Simulation summary

compound  space group  case  method  remark  result
AgAsSeO6  P312  electrons  r2SCAN+SOC  The undoped crystal's own electrons and holes change the coefficient by 10 μV/K or more up to 10¹⁹ per cm³ at 900 K, and the second set's often at heavier doping and lower temperature too. Those values hang on the gap, and on giving electrons and holes the same relaxation time. r2SCAN usually makes a gap too narrow. HSE06 gives these bands a gap of 1.97 eV  Seebeck coefficient at 600 K (doping 1e+18 per cm³) -454 μV/K; Seebeck coefficient at 600 K (doping 1e+19 per cm³) -269 μV/K; Seebeck coefficient at 600 K (doping 1e+20 per cm³) -104 μV/K
MgGaN  P4/nmm, no. 129  600 K  r2SCAN  -  frequency below which heat is carried in 100 nm grains (50%) 115 cm-1; frequency below which heat is carried in 100 nm grains (90%) 351 cm-1
MnP-type ZrTe  Pnma  -  r2SCAN  -  thermal pressure at 300 K (a) 2.7 MPa/K; thermal pressure at 300 K (b) 2.7 MPa/K; thermal pressure at 300 K (c) 2.6 MPa/K
C₁₀H₈AgClN₂  C2/c, no. 15  -  r2SCAN+rVV10  without LO-TO splitting  highest zone-center phonon 3179 cm-1